crystal; symmetry; system; functional; remark; result
hafnium silicon selenide (HfSiSe); P4/nmm, no. 129; -; r²SCAN; doubtful; "Hill shear modulus 72.38 GPa; E_Hill 178.4 GPa; elastic tensor component C11 240.4 GPa; elastic tensor component C12 76.45 GPa; elastic tensor component C13 85.69 GPa; elastic tensor component C33 106.1 GPa"
KLaTi2O6; P4/mmm, no. 123; -; PBE; -; volume 12.2 A^3/atom
InGaAl3Sb5; Imm2, no. 44; -; PBEsol; -; volume 30.2 A^3/atom
MoSSe; P3m1; -1.5% biaxial strain in the (0001) plane; GFN1-xTB (tight binding); doubtful: it relaxed to a cell whose proportions differ from the given one's by over 8%; computed smallest valence-to-conduction band gap at the same k-point 0.685 eV